Calculated properties

r²SCAN gives a Zn atom (neighbours O at 1.94, 2.04, 2.06 and 2.16 Å; nearest metal Ga at 3.02 Å; 4.23 Å from the defect) at an O vacancy (charge +1; the missing O was bonded to 1 Ga and 2 Zn; nearest metals Ga at 1.6 Å, Zn at 1.7 Å, Zn at 2.6 Å, Ga at 3.0 Å and Zn at 3.7 Å) in amorphous mixed oxide of indium, gallium and zinc in the atomic proportions 1:3:6 (remark: not checked against measurements; a learned potential made the glass; the isotropic part lacks core polarization; this form is never the stable one in HSE06) a zinc-67 isotropic hyperfine constant of 2.4 MHz, a ⁶⁷Zn hyperfine coupling A_xx (smallest-magnitude principal value) of 1.8 MHz, a principal ⁶⁷Zn hyperfine coupling constant of intermediate magnitude of 2.6 MHz and a ⁶⁷Zn HFC tensor principal value of greatest magnitude of 3.0 MHz.

r²SCAN gives a Zn atom (neighbours O at 1.92, 1.96, 1.97 and 2.06 Å; nearest metal Zn at 2.77 Å; 4.67 Å from the defect) at an O vacancy (charge +1; the missing O was bonded to 4 Zn; nearest metals Zn at 1.8 Å, Zn at 2.0 Å, Zn at 2.2 Å, Zn at 2.7 Å and Zn at 3.6 Å) in a-Ga-Zn-O (cation ratio Ga:Zn = 1:5) (remark: not checked against measurements; a learned potential made the glass; the isotropic part lacks core polarization; this form is never the stable one in HSE06) a zinc-67 isotropic hyperfine constant of 8.9 MHz, a ⁶⁷Zn hyperfine coupling A_xx (smallest-magnitude principal value) of 8.4 MHz, a principal ⁶⁷Zn hyperfine coupling constant of intermediate magnitude of 8.4 MHz and a ⁶⁷Zn HFC tensor principal value of greatest magnitude of 9.8 MHz.

HSE06 on r²SCAN geometries predicts that a Zn atom (neighbours O at 1.94, 1.98, 2.00, 2.20 and 2.27 Å; H at 1.79 Å; nearest metal Ga at 2.88 Å; 1.79 Å from the defect) at interstitial H (charge 0; as H on metal; nearest metals Zn at 1.8 Å, Zn at 1.8 Å, Zn at 2.8 Å, Ga at 3.1 Å and Ga at 3.1 Å) in InGaZnO4 (amorphous, low density, 5.53 g/cm³) (remark: a learned potential made the glass; the structure isn't a minimum in HSE06; the isotropic part lacks core polarization; this form is never the stable one in HSE06) has a zinc-67 isotropic hyperfine constant of -61.7 MHz, a ⁶⁷Zn hyperfine coupling A_xx (smallest-magnitude principal value) of -48.9 MHz, a principal ⁶⁷Zn hyperfine coupling constant of intermediate magnitude of -57.4 MHz and a ⁶⁷Zn HFC tensor principal value of greatest magnitude of -78.9 MHz.

LAK on r²SCAN geometries predicts that a Zn atom (neighbours O at 1.95, 2.00, 2.06 and 2.23 Å; nearest metal Zn at 2.73 Å; 1.96 Å from the defect) at an O vacancy (charge +1; the missing O was bonded to 1 Ga and 2 Zn; nearest metals Zn at 1.6 Å, Zn at 2.0 Å, Ga at 2.8 Å, Ga at 3.2 Å and Ga at 3.4 Å) in amorphous Ga-Zn oxide (Ga:Zn = 1:1) (remark: not checked against measurements; a learned potential made the glass; the isotropic part lacks core polarization; this form is never the stable one in HSE06) has a zinc-67 isotropic hyperfine constant of 104 MHz, a ⁶⁷Zn hyperfine coupling A_xx (smallest-magnitude principal value) of 95.0 MHz, a principal ⁶⁷Zn hyperfine coupling constant of intermediate magnitude of 97.0 MHz and a ⁶⁷Zn HFC tensor principal value of greatest magnitude of 120 MHz.

r²SCAN gives a Zn atom (neighbours O at 1.92, 1.93, 1.96 and 2.08 Å; nearest metal Zn at 2.78 Å; 3.02 Å from the defect) at interstitial H (charge 0; as H on metal; nearest metals In at 2.2 Å, Ga at 2.7 Å, Ga at 2.9 Å, Zn at 3.0 Å and Zn at 3.0 Å) in amorphous mixed oxide of indium, gallium and zinc in the atomic proportions 1:3:2 (remark: a learned potential made the glass; the isotropic part lacks core polarization; this form is never the stable one in HSE06) a zinc-67 isotropic hyperfine constant of -4.8 MHz, a ⁶⁷Zn hyperfine coupling A_xx (smallest-magnitude principal value) of -4.5 MHz, a principal ⁶⁷Zn hyperfine coupling constant of intermediate magnitude of -4.8 MHz and a ⁶⁷Zn HFC tensor principal value of greatest magnitude of -5.0 MHz.

r²SCAN gives a Zn atom (neighbours O at 1.89, 1.95 and 1.97 Å; nearest metal Ga at 2.55 Å; 5.38 Å from the defect) at an O vacancy holding one H (charge 0; as H on metal; the missing O was bonded to 2 Ga and 1 Zn; nearest metals Zn at 1.6 Å, Ga at 1.8 Å, Zn at 3.0 Å, Ga at 3.0 Å and Zn at 3.4 Å) in a-Ga-Zn-O (cation ratio Ga:Zn = 1:2) (remark: not checked against measurements; a learned potential made the glass; the isotropic part lacks core polarization; this form is never the stable one in HSE06) a zinc-67 isotropic hyperfine constant of 189 MHz, a ⁶⁷Zn hyperfine coupling A_xx (smallest-magnitude principal value) of 174 MHz, a principal ⁶⁷Zn hyperfine coupling constant of intermediate magnitude of 177 MHz and a ⁶⁷Zn HFC tensor principal value of greatest magnitude of 214 MHz.

r²SCAN gives a Zn atom (neighbours O at 1.90, 1.92, 1.94 and 2.05 Å; nearest metal Zn at 3.01 Å; 5.85 Å from the defect) at interstitial H (charge 0; as H on metal; nearest metals Zn at 1.7 Å, In at 1.8 Å, Zn at 2.7 Å, Ga at 3.3 Å and In at 3.4 Å) in amorphous mixed oxide of indium, gallium and zinc in the atomic proportions 1:1:2 (remark: a learned potential made the glass; the structure isn't a minimum in HSE06; the isotropic part lacks core polarization; this form is never the stable one in HSE06) a zinc-67 isotropic hyperfine constant of -16.3 MHz, a ⁶⁷Zn hyperfine coupling A_xx (smallest-magnitude principal value) of -9.7 MHz, a principal ⁶⁷Zn hyperfine coupling constant of intermediate magnitude of -17.3 MHz and a ⁶⁷Zn HFC tensor principal value of greatest magnitude of -22.0 MHz.